{"formula": "BPSG oxide with atomic ratios B/Si = 3/14 and P/Si = 2/14 (simulation cell Si28B6P4O75)", "case": "reaction P-O + HCl → P-Cl + H-O of one molecule with one P-O bond, attack on P with 4 O ligands, at one bond of length 1.57 Å selected for a low TS, leaving O attached to 1 P and 1 Si at 151° relative to the bond", "xc": "PBE0-D3(BJ) on r²SCAN+rVV10 geometries", "remark": "the glass is a bond-switching model", "calculated gap of the cell at Γ (before the molecule comes) [eV]": 7.81, "calculated gap of the cell at Γ (with the molecule beside it, before it reacts) [eV]": 7.25, "calculated gap of the cell at Γ (in the product) [eV]": 7.83}